Calculated properties

Within r2SCAN+rVV10 with HSE06 band edges, C on N's site in ZrNBr (R-3m) (remark: further charges may be stable) is found to have a unpaired electrons (charge +3) of 0.00, a unpaired electrons (charge +2) of 1, a unpaired electrons (charge 0) of 1 and a unpaired electrons (charge -1) of 0.00.
The v$_{\mathrm{O}}$ defect in O$_{7}$STe$_{2}$ (#31) (site 2a at 0 0.06 0.09) was studied in HSE (remark: The perfect crystal gains by a distortion that a defect or a carrier set off in another calculation, so it is probably unstable at 0 K, and these numbers are for the undistorted form), where its transition level above valence band (+2/0) equals 1.88 eV and its transition level below conduction band (+2/0) equals 2.57 eV.
Al on Ge's site in Mg2GeS4 (Pnma) was studied in r2SCAN with HSE06 band edges, where its unpaired electrons (charge +1) equals 0.00, its unpaired electrons (charge 0) equals 1 and its unpaired electrons (charge -1) equals 0.00.
The N$_{\mathrm{As}}$ defect in As$_{4}$Ca$_{3}$Ge$_{2}$ (#14) (site 4e at 0.03 0.69 0.22) was studied in r2SCAN with HSE06 band edges, where its transition level above valence band (0/-2) equals 1.20 eV and its transition level below conduction band (0/-2) equals 0.02 eV.